With HSE, we obtain for Ag2In9Pb [P1] (middle pair) a density of electronic states g(E) within roughly 0.4 eV on either side of the Fermi level of 0.386 states/eV per atom.

With r2SCAN+SOC, we obtain for a neutral Ag-on-In antisite in YScAgIn [F-43m] (32-atom cell) a density of electronic states g(E) within roughly 0.4 eV on either side of the Fermi level of 0.753 states/eV per atom.

Calculations on Y8As3Te4S [R-3m] with r²SCAN yield a density of electronic states g(E) within roughly 0.4 eV on either side of the Fermi level of 0.366 states/eV per atom.

With vdW-DF-cx, we obtain for Sb2AsS2 [C2/m] a density of electronic states g(E) within roughly 0.4 eV on either side of the Fermi level of 0.040 states/eV per atom.